Calculated properties

HSE06 run on Ba2Zr2O5 [P4/mmm] (remark: doubtful: it includes the strain energy of another functional's geometry) finished: energy of formation = -3.12 eV per atom
MS0 run on Rb3Cs3Cd6AsP5 [P31m] finished: hole mass (harmonic mean over directions) = 0.107 m_e
r2SCAN run on tetragonal FeMg₆S₆O₂ [I4/mmm] finished: energy of formation = -1.50 eV per atom
r2SCAN run on Ba4GeTeIBr [Imma], Imma order with 100% unlike pairs finished: energy relative to the P2/m order = 4.251 meV/atom
rVV10 run on trigonal CrSnInCl₆ [P3], +4.5% shear deformation between [11̄00] and [112̄0] finished: net moment = 0.33 μB per atom
r2SCAN+D3(BJ) run on C6H2B2Br2Se4 [P-1], on the lattice of C6H2B2Cl2Se4 (remark: doubtful) finished: hole mass (harmonic mean over directions) = 3.402 m_e
rev-vdW-DF2 run on rhombohedral Sb₃AsS₃ [R3̄m], (0001)-plane biaxial strain: +1.5% finished: volume = 25.2 Å³ per atom
r2SCAN run on rhombohedral Nb₃HfO₈ [R3̄m], in the unit cell of HfZr₃O₈ finished: density of states within about 0.4 eV of the Fermi level = 0.953 states/eV per atom